First-principles data

With derived from perturbation theory for the dielectric response (r2SCAN), we obtain for TlInSe2 [P2/m] an average In BEC of 4.44 e and a maximum refractive index n over all polarization directions of 3.86.